First-principles data

* Al3V2 (space group P4132, cubic), (001) facet, 10.0 Å thick layer: PBEsol work function Φ 4.2 eV
* Pd2Al (space group Pnma), (001) surface, 11.7 Å film: r2SCAN work function Φ 4.4 eV
* Al2Cu3Pd4 (space group P-3m1, trigonal), (11-20) facet, 8.4 Å thick layer: r2SCAN work function Φ 4.7 eV
* SnIrLu (space group P-62m, hexagonal), (10-10) facet, 12.9 Å thick layer: r2SCAN work function Φ 3.8 eV
* In2AgAu6, (100)-oriented film, ca. 9 Å thick, outermost indium exchanged for cadmium: HSEsol work function Φ 4.4 eV
* In4ZnCa, (110)-oriented film, thickness ≈ 13 Å, indices referred to the ordered cell, Sr substituted for the outermost Ca: PBEsol work function Φ 3.4 eV
* Ga2Pd3Mg3 (space group Cmcm, orthorhombic), (110) facet, 7.7 Å thick layer: HSE12s work function Φ 3.9 eV
* PtCu5Zn6 (space group Immm), (001) surface, 11.5 Å film: r2SCAN work function Φ 4.7 eV